Q: What does DFT (r2SCAN) give for Mg2InAlF8 (C2/m)?
A: The formation energy is -3.40 eV per atom.

Task: estimate the DFT (r2SCAN) result for Ce2PtIn8 (P4/mmm).
Answer: Fermi-level density of states g(EF) in the presence of SOC 0.46 per eV per atom